First-principles data

compound & symmetry & method & result \\
\hline
S & P3221 & r²SCAN+rVV10 & mean S Bader volume 23.8 Å³ \\
Cs2CuPdO4 & Amm2 & r2SCAN & volume 23 Å3/atom \\